DFT results

r2SCAN, of the electrons alone gives hydrophilite (calcium dichloride) a double refraction of 0.024 and a refractive index n of 1.646. In experiments on it, the refractive index is 1.52 (at 589 nm, 298 K).

r2SCAN, of the electrons alone, at long wavelengths predicts that PbBrCl3 (space group P-1) has a double refraction of 0.658 and a refractive index n of 2.143.

r2SCAN, of the electrons alone, at long wavelengths predicts that ordered Na0.5Li1.5ZnCl4 (space group R-3m) has a double refraction of 0.013 and a refractive index n of 1.702.

r2SCAN, of the electrons alone gives LiAu(OH)2 (space group Ibam) a double refraction of 0.483 and a refractive index n of 2.032.

r2SCAN, of the electrons alone, at long wavelengths predicts that sulvanite-type copper tantalum selenide has a double refraction of 0.000 and a refractive index n of 2.609.

HSE06, of the electrons alone, at long wavelengths predicts that FrLaO2 (space group I-42d) has a double refraction of 0.028 and a refractive index n of 1.780.

r2SCAN, of the electrons alone, at long wavelengths predicts that TlLu2CuTe4 (space group R3m) has a double refraction of 0.018 and a refractive index n of 3.133.

HSE06, of the electrons alone, at long wavelengths gives Hg2MoTe2O8 (space group C2/c) a double refraction of 0.244 and a refractive index n of 1.740.